Computed values

With rev-vdW-DF2, we obtain for RuO3 on O/Ru(0001) at an O precoverage of 9.8 atoms/nm² (1.02 nm² cell) a shortest Ru-Ru bond length at the adsorbate/surface interface of 2.60 Å, a closest O(ads)–Ru(surf) contact of 2.01 Å and a d(Ru–O) in the adsorbate of 1.81 Å.